First-principles data

an N vacancy with added H near the interface of Si3N4 on the polar faces of GaN, 1.4 Å into the amorphous Si3N4 from interface 2, the N face, (000-1), of GaN against Si3N4 by TASK (remark: one site in one model; shallow levels aren't counted; the passivant doesn't stay bonded at the defect; its depth differs with its charge) -> stable defect charge at EF − EV = 0, with EV that of GaN 2 e, thermodynamically stable charge state at EF = E_CBM in GaN 0.00 e
amorphous mixed oxide of indium, gallium and zinc in the atomic proportions 10:1:1, 8 O atoms (those within 4 Å of the defect) at an O vacancy (charge +2; the missing O was bonded to 3 In and 1 Ga; nearest metals Ga at 2.2 Å, In at 2.3 Å, In at 2.8 Å and Ga at 3.9 Å) by DFT-r2SCAN (remark: not checked against measurements; a learned potential made the glass; includes a lasting rearrangement of the glass; without the cell's charged background, about 0.2 eV higher per unit of positive charge) -> initial-state ⟨EB(defect) − EB(no defect)⟩ for the O 1s level of the same atoms 0.12 eV
unmodified aluminum (111), ordered monolayer of the alkyne C10H18 (R-C≡CH → RCC* + ½ H2, R = octyl) by BEEF-vdW on rev-vdW-DF2 geometries (remark: not checked against measurements; a thicker slab binds a little more weakly; a small difference, which magnifies errors) -> incremental reaction energy per added molecule (3.63 → 4.15 nm⁻², negative if exothermic) 0.2 eV, incremental reaction energy per added molecule (4.15 → 4.84 nm⁻², negative if exothermic) -0.7 eV
an extra Co atom in amorphous SrTiO3, charge +2, mean over cells by DD-PBE0 on r2SCAN geometries (remark: not checked against measurements; a learned potential made the glass) -> migration barrier over 10 Å from the lowest-energy site 2.19 eV
cubic yttrium(III) oxide, interstitial hydrogen adjacent to zirconium replacing yttrium, charge -1, spin 1/2, on the Y site with 6 O at a mean 2.28 Å, about C1 symmetry, nucleus: Zr with 6 O at 2.15 to 2.26 Å, part of the defect and with the most spin by DFT-HSE06 (remark: hardly checked against measurements for such a metal; much of the isotropic part may be the PAW potential's error; the isotropic part is numerically unsure by about 3 MHz; the orbital term is left out, and may be large; the isotropic part lacks core polarization) -> smallest-magnitude principal value of the ⁹¹Zr hyperfine tensor -49.5 MHz, A(⁹¹Zr) principal value (middle in magnitude) -51.5 MHz, ⁹¹Zr hyperfine interaction tensor eigenvalue of greatest magnitude -80.3 MHz
diffusion of the interstitial O along the coincidence interface of NiAl(110) with N-terminated wurtzite AlN(000-1), 8:11 lattice match, 12.4° rotation, strains of 3.7% and -2.7% in AlN by DFT-r2SCAN (remark: this method missed its lab check; an idealized interface; some host atoms leave their sites in the lowest form) -> activation energy for migration along [001] 2.10 eV, activation energy for migration along [1-10] 1.35 eV, lowest-direction migration energy relative to bulk 1.29 eV, migration barrier in the easiest direction minus the bulk's, plus the segregation energy -1.72 eV
alpha-gallium mononitride, osmium replacing gallium, charge +3, spin 1, about C3v symmetry, nucleus: Ga with 4 N at 1.92 to 2.08 Å, 3.29 Å from the atom with the most spin, mean of 3 alike by DD-PBE0 on HSE06 geometries -> CQ(⁶⁹Ga) 42.5 MHz, ∫(ρ↑ − ρ↓) dV over the atom's Voronoi cell 0.013 electrons
overall reaction PtF6(g) + 3 SiH(CH3)3(g) → Pt(s) + 3 SiF(CH3)3(g) + 3 HF(g) by r2SCAN+rVV10//rev-vdW-DF2 (remark: this method missed its lab check, putting depositions too far uphill) -> ΔE_rxn (electronic) -13.19 eV, free energy change of the reaction at 200 °C, 1 bar of each gas -14.31 eV, free energy change of the reaction at 300 °C, 1 bar of each gas -14.57 eV, free energy change of the reaction at 400 °C, 1 bar of each gas -14.84 eV
isolated In adatom on Cu(111) at an A step (square microfacet) by RPBE (remark: the same calculation in r2SCAN+rVV10 missed its lab check on barriers) -> migration barrier on the upper terrace, by hopping 0.022 eV, diffusion barrier for hopping along the lower step edge 0.108 eV, step-descent barrier by hopping, from the upper step edge 0.211 eV, EES (hopping), descent saddle relative to terrace saddle 0.189 eV, step-edge exchange barrier for downward transport, referenced to the adatom at the upper edge 0.401 eV, step-edge (Ehrlich–Schwoebel) barrier for interlayer exchange, descent saddle minus terrace saddle 0.380 eV
α-quartz silicon(IV) oxide, germanium replacing silicon adjacent to boron replacing silicon, total spin moment of 1 μB in the 0 charge state and 0 μB in the -1 charge state by HISS (remark: such values missed their lab check) -> Franck–Condon shift dFC in charge state 0, from the geometry of charge state -1 1.53 eV, S (q = 0, from the q = -1 geometry) 47, effective vibrational energy ħΩ of the charge 0 state along the 0/-1 configuration coordinate 27 meV, Franck–Condon shift dFC in charge state -1, from the geometry of charge state 0 2.51 eV, S (q = -1, from the q = 0 geometry) 38, effective vibrational energy ħΩ of the charge -1 state along the 0/-1 configuration coordinate 62 meV
amorphous Si-O-C network in which 9% of the atoms are C and none are H (model stoichiometry Si42C10O64), reaction Si-O + HBr → Si-Br + H-O of one molecule with one Si-O bond, one site picked for a low-lying TS, d(Si–O) = 1.65 Å, ∠Si–O–Si = 92°, attacked Si bound to 3 O + 1 C, leaving O to 2 Si by PBE0-D3(BJ) on r2SCAN+rVV10 geometries (remark: the same calculation in r2SCAN+rVV10 missed its lab check on reaction energies; the glass is a bond-switching model) -> overall reaction energy from the free gas molecule and guest-free glass to the product (negative if downhill) -0.36 eV
rutile germanium oxide (P4_2/mnm, #136), aluminum replacing germanium adjacent to aluminum replacing germanium, charge -1, spin 1/2, about Cs symmetry, nucleus: O with 1 Ge at 1.97 Å and 2 Al at 1.97 to 2.01 Å, with the most spin by r2SCAN on HSE06 geometries -> nuclear quadrupole coupling constant of ¹⁷O -6.73 MHz, ∫(ρ↑ − ρ↓) dV over the atom's Voronoi cell 0.575 electrons
Ru_2 supported on the 0.5 ML (2×1) phase of O chemisorbed in the threefold hollows of Mo(110), most stable isomer identified, with any surface reaction by DFT-PBEsol (remark: the same calculation in r2SCAN+rVV10 missed its lab check; may include a change of the surface itself; it reacts with the surface, and a lower structure may well be missing) -> −E_form per atom of the adsorbed cluster, relative to isolated adatoms (positive = stable) 0.22 eV
the gas-phase ion-pair formation e⁻ + MnCp(CO)2(OH2) → MnCp(CO)(OH2)⁻ (as loosely held pieces) + CO⁺ + e⁻ by ωB97M-V//ωB97X-D3(BJ) (remark: not checked against measurements; the double hybrid and the other functionals disagree; spin-contaminated) -> thermochemical onset at 0 K 14.71 eV
InGaAs2, primary As recoil, zinc blende, CuAu-type order, NN shell 2 Ga + 2 In, N = 144 atoms, 0 K, recoil direction d = [-1, 0.25, 0.08] at 41° to the nearest bond, impact parameter 1.6 Å w.r.t. the Ga atom 1.9 Å ahead, one trajectory, E_recoil = 17.2 eV by r2SCAN molecular dynamics -> primary knock-on atom (PKA) kinetic energy Ek at a simulation time of 60.73 fs 5.25 eV, primary knock-on atom (PKA) kinetic energy Ek at a simulation time of 88.75 fs 2.07 eV, primary knock-on atom (PKA) kinetic energy Ek at a simulation time of 135.74 fs 0.24 eV, primary knock-on atom (PKA) kinetic energy Ek at a simulation time of 203.97 fs 0.37 eV, primary knock-on atom (PKA) kinetic energy Ek at a simulation time of 305.68 fs 0.28 eV, primary knock-on atom (PKA) kinetic energy Ek at a simulation time of 452.74 fs 0.23 eV
amorphous ternary oxide containing indium and gallium in a mole ratio of 2 to 1, O atom (of a hydroxyl; neighbours In at 2.23 Å (which has 6 O), In at 2.26 Å (5 O); H at 0.971 Å; 0.97 Å from the defect) at interstitial H (charge +1; as a hydroxyl; nearest metals In at 2.6 Å, In at 2.6 Å, In at 2.8 Å, Ga at 2.8 Å and Ga at 3.0 Å), 1 eV broadening, energies calibrated against the measured ZnO peak by LAK with a full core hole on r2SCAN geometries (remark: not checked against measurements; a learned potential made the glass) -> oxygen K-edge photoabsorption cross section at peak 1 of 3 1.38 Mb, absolute height of the 2nd of 3 peaks in the oxygen K-edge absorption spectrum 1.13 Mb, maximum cross-section of the 3rd of 3 peaks in the O K-edge absorption spectrum 0.38 Mb
HfN (hafnium(III) nitride) (Fm-3m, #225), rhodium diffusion by exchange with a vacancy, substitutional on the N site, paired with V_N by PBEsol on r2SCAN geometries (remark: not checked against measurements; activation energies built on it missed their lab check) -> activation energy for migration in three dimensions 3.35 eV, maximum saddle-point energy of the dopant-moving jumps, with the lowest dopant–vacancy pair as zero 2.53 eV
amorphous In-Ga-Zn oxide (In:Ga:Zn = 1:3:2), O atom (bonded to 2 Ga and 1 Zn; 3.95 Å from the defect) at interstitial H (charge +1; as a hydroxyl; nearest metals Zn at 2.3 Å, In at 2.6 Å, Ga at 2.8 Å, Zn at 2.9 Å and Ga at 2.9 Å) by DFT-r2SCAN (remark: not checked against measurements; a learned potential made the glass; includes a lasting rearrangement of the glass; without the cell's charged background, about 0.2 eV higher per unit of positive charge; with the core hole its sign may differ) -> initial-state chemical shift of the O 1s binding energy from its mean in the defect-free film -0.51 eV, initial-state chemical shift of the O 1s XPS binding energy from the same atom's defect-free value -0.16 eV
fluorinated monoclinic HfO2(-111), with 18.3 F per nm², one impact of a neutral 75 eV Ar atom, incident along the normal, aimed at a point 0.1 Å from the middle of the widest gap between the top atoms, on a line that passes 1.73 Å from F 1.0 Å above the top and 1.85 Å from F 0.3 Å above the top, slab at 0 K, depths below the host's highest atom, negative above it by r2SCAN molecular dynamics (remark: one trajectory, not a mean) -> ΔE_pot at 25.5 fs 10.95 eV, ΔE_pot at 36.9 fs 16.86 eV, ΔE_pot at 44.3 fs 21.07 eV, ΔE_pot at 51.9 fs 24.39 eV, ΔE_pot at 65.8 fs 28.58 eV, ΔE_pot at 107.9 fs 32.15 eV
a-Hf2Si2O5N2, one He atom, at one cell's bottleneck, in a ring of 2 Hf, 2 Si, 1 N and 3 O atoms, centred 1.87 Å from the nearest atom of the undisturbed glass, closest contact He to O 2.06 Å by rev-vdW-DF2 on r2SCAN+rVV10 geometries (remark: not checked against measurements; a learned potential made the glass) -> bottleneck energy of the easiest permeation path through the glass, relative to the permeant in vacuum 1.39 eV, activation energy for diffusion, from the most stable site to the top of the easiest path through the glass 1.44 eV
bilayer of GaSe-type Ga2SSe (Se-Ga-Ga-S from the bottom) on GaSe sliding from AbbA BaaB to AbbA CbbC stacking, bottom-up stacking notation, uppercase anions, strained into a commensurate 1×1 cell by DFT (LDA) (remark: not checked against measurements; the LDA lacks long-range dispersion) -> interlayer binding energy (in AbbA BaaB stacking) 8.89 meV/Å²
AlN (aluminium nitride) (F-43m, #216), under (111)[-1-12] shear, all other stress components relaxed by DFT-r2SCAN (remark: past the first instability in r2SCAN) -> relative change in shear-plane spacing at 21% shear strain 1.3 %, relative change in shear-plane spacing at 24.5% shear strain 2.0 %, relative change in shear-plane spacing at 28% shear strain 2.6 %, relative change in shear-plane spacing at 31.5% shear strain 3.3 %, relative change in shear-plane spacing at 35% shear strain 3.9 %, relative change in shear-plane spacing at 38.5% shear strain 4.4 %
α-aluminium oxide (R-3c, #167), scandium replacing aluminum, defect charge -1, electron spin 1/2, point symmetry ~C1 by DFT-HSE06 -> total spin population on the Al atoms 0.05 electrons, total spin population on the O atoms 0.23 electrons, total spin population on the Sc atoms 0.73 electrons
ZnInGaO4 (IGZO) (R3m, #160), phosphorus replacing indium, ordered host, 1×10²⁰ defects per cm³ in charge state +2, excluding free-carrier scattering by HSE06 (partly with r2SCAN force constants) + T-matrix and Boltzmann transport (remark: the same calculation in r2SCAN missed its lab check on dopants that give free carriers; the defect's scattering is probably a little low; the real, disordered material conducts heat much less well) -> mean phonon-defect scattering rate τ⁻¹ at 0.5 THz from the force-constant perturbation VK alone 0.051 ns⁻¹, mean phonon-defect scattering rate τ⁻¹ at 1 THz from the force-constant perturbation VK alone 0.86 ns⁻¹, mean phonon-defect scattering rate τ⁻¹ at 1.5 THz from the force-constant perturbation VK alone 4.7 ns⁻¹, mean phonon-defect scattering rate τ⁻¹ at 2 THz from the force-constant perturbation VK alone 26 ns⁻¹
Sn_3 on single-layer MoSe2, most favorable adsorption geometry found, cluster unreacted with the surface by r2SCAN+rVV10 (remark: this method missed its lab check) -> −E_form per atom of the adsorbed cluster, relative to isolated adatoms (positive = stable) 1.15 eV, energy to remove one atom from the cluster as an isolated adatom 1.86 eV, mean adsorption energy per atom relative to free atoms (positive = exothermic) 2.26 eV
bare Rh(111), Si atom (in a molecule with no bond to the surface; bonded to 3 H and N) of intact adsorbed SiH3(NiPr2), coverage 1.01 per nm² by r2SCAN ΔSCF on r2SCAN+rVV10 geometries (remark: its lab check passed, but had no case like this; at best metastable, as a reacted form is lower; the hole is probably overscreened in this small cell; a charge-transfer final state, so the main line may lie higher) -> BE(Si 2p3/2) relative to the Fermi edge with single-line experimental calibration 101.07 eV
a shorted capacitor of wurtzite Al0.67Sc0.33N (0001) between Ti-ended TiN(111) electrodes, 8 cation planes thick, ordered alloy with zigzag chains of the rarer cation, rock-salt TiN strained to fit the film, abrupt single-domain model, with Nb in place of the metal of the electrode's first plane at its top interface, polarized away from the top interface by r2SCAN+rVV10 (remark: not checked against measurements; the electrode is strained by up to 5.6%) -> out-of-plane polarisation at the film centre normalised to the bulk value 105 %
regular Si-Si bond with 2 added H atoms near the SiO2/Si0.75Ge0.25(001) interface, Si0.75Ge0.25 strained to Si, distance from interface 1 into the Si0.75Ge0.25: 1.6 Å by DFT-r2SCAN (remark: one site in one model; includes a wider rearrangement of the stack; its depth differs with its charge; not checked against measurements) -> binding energy (positive if bound) relative to 2 separate atoms of interstitial H 8.3 Å into the Si0.75Ge0.25 (Fermi level at the VBM of Si0.75Ge0.25) 2.38 eV, binding energy (positive if bound) relative to 2 separate atoms of interstitial H 8.3 Å into the Si0.75Ge0.25 (Fermi level at mid-gap of Si0.75Ge0.25) 2.80 eV, binding energy (positive if bound) relative to 2 separate atoms of interstitial H 8.3 Å into the Si0.75Ge0.25 (Fermi level at the CBM of Si0.75Ge0.25) 2.23 eV
diamond cubic elemental silicon, interstitial tantalum, q = +2, spin state 2S = 3 by PBEsol (partly with r2SCAN force constants) + T-matrix (remark: not checked against measurements; leaves out scattering by the defect's spin or reorientation) -> lowest resonance frequency in phonon scattering from the phase shifts, including broad resonances 6.2 THz
amorphous Ga2O3, O atom (bonded to 3 Ga; 3.73 Å from the defect) at interstitial H (charge -1; as a hydroxyl; nearest metals Ga at 2.5 Å, Ga at 2.5 Å, Ga at 2.7 Å, Ga at 2.9 Å and Ga at 3.1 Å) by LAK on r2SCAN geometries (remark: such values missed their lab check; a learned potential made the glass; metals trap two of the electrons; the sign means little, as η is near 1) -> ¹⁷O NMR quadrupolar coupling parameter C_Q 4.35 MHz
4H-carborundum, native carbon interstitial adjacent to antisite carbon on the silicon sublattice, 4H polytype, charge +1, spin 1/2, on the quasi-cubic site of Si, about Cs symmetry, nucleus: C with 3 C at 1.40 to 1.52 Å, part of the defect and with the most spin by r2SCAN on HSE06 geometries -> ∫(ρ↑ − ρ↓) dV over the atom's Voronoi cell 0.604 electrons
HCN on Si-terminated Mo3Si(110) with 17.7 preadsorbed Si atoms per nm², cell cross-section 1.35 nm^2 by rev-vdW-DF2 (remark: the search may have missed a lower arrangement of the layer) -> sum of net atomic Bader charges over the adsorbate -2.61 e, adsorbate-induced work function change -0.03 eV, ω_max of the adsorbate (harmonic) 2936 cm^-1